DFT results

| compound | case | theory | remark | alloy formation energy referenced to the corresponding B2CSe and B2CS sheets [meV/atom] |
|---|---|---|---|---|
| B6C3SeS2 | freestanding sheet | LDA | doubtful: it includes the strain energy of another functional's geometry | -11.35 |
| B6C3Se2S | freestanding sheet | SevenNet-l3i5 (machine-learned potential) | doubtful: the cell and its end members may not have kept one structure | -1.465 |
| B4C2SeS | freestanding sheet | PET-OMAD-S (machine-learned potential) | doubtful: the cell and its end members may not have kept one structure | -4.652 |